First-principles data

[EAM (force field)] TaMo5 (P-3m1): elastic stiffness c44 = 117.0 GPa, isotropic Poisson ratio (VRH) = 0.307, polycrystalline P-wave velocity = 5.980 km s⁻¹, S-wave velocity of the polycrystalline material = 3.153 km s⁻¹, ΘD (elastic) = 417.1 K
[PET-OMat-S (machine-learned potential)] Co1 Rh1 (#99): elastic stiffness c44 = 155.4 GPa, isotropic Poisson ratio (VRH) = 0.181, polycrystalline P-wave velocity = 5.192 km s⁻¹, S-wave velocity of the polycrystalline material = 3.240 km s⁻¹, ΘD (elastic) = 457.2 K